We ran r2SCAN meta-GGA on an H atom (neighbours Zn at 1.66 Å (which has 3 O), Zn at 1.75 Å (3 O); nearest O at 2.69 and 2.70 Å) at an O vacancy holding one H (charge -1; as H on metal; the missing O was bonded to 1 In and 3 Zn; nearest metals Zn at 1.7 Å, Zn at 1.9 Å, Zn at 2.6 Å, In at 3.1 Å and Ga at 3.3 Å) in amorphous form of InGaZnO₄ (remark: such values missed their lab check, which had only other elements; a learned potential made the glass; metals trap two of the electrons, and in HSE06 such forms are almost never as stable as charge +1) and found that its nuclear quadrupole coupling constant C_Q of ²H is 0.054 MHz and its EFG asymmetry parameter η is 0.45.